bixbyite In2O3 (Ia-3), Br on O's site, charge +2, spin 1/2, about C1 symmetry, nucleus: In with 6 O at 2.11 to 2.27 Å, 2.27 Å from the atom with the most spin
functional: PBEsol on HSE06 geometries
quadrupole coupling eQVzz/h of ¹¹⁵In: 136 MHz
net spin on the atom (in its Voronoi cell): -0.004 electrons